How well do first-principles methods describe CsTlO2 (R-3m)?

Lattice constant a
- calculated, DFT-r2SCAN: 3.551 Å
- calculated, DFT-HSE06: 3.534 Å
- measured: 3.39 Å (α-NaFeO2 type)

Lattice constant c
- calculated, DFT-HSE06: 20.12 Å
- calculated, DFT-r2SCAN: 20.12 Å
- measured: 20.8 Å (α-NaFeO2 type)